At the HSE06 level, neutral oxygen at an interstitial site in Al1 C2 Hf1 Nb2 in P63/mmc, #194 (48-atom cell, chemical potentials of the pure elements) (remark: doubtful: it includes the strain energy of another functional's geometry) shows a defect formation enthalpy ΔH_f of -2.08 eV.

According to MS-PBEl, a neutral strontium monovacancy in Pt3 Si2 Sr1 in P63/mmc, #194 (36-atom cell, chemical potentials of the pure elements) (remark: doubtful: it includes the strain energy of another functional's geometry) has a defect formation enthalpy ΔH_f of 3.85 eV.

According to PET-OMat-S (machine-learned potential), a neutral germanium monovacancy in Ge2 Si1 Ti3 Zr3 in P31m, #157 (27-atom cell, chemical potentials of the pure elements) has a defect formation enthalpy ΔH_f of 3.85 eV.

At the MACE-MPA-0+D3(BJ) (machine-learned potential) level, a neutral silver interstitial in Ag3 Br6 Cs1 in P1, #1 (30-atom cell, chemical potentials of the pure elements) shows a defect formation enthalpy ΔH_f of -0.61 eV.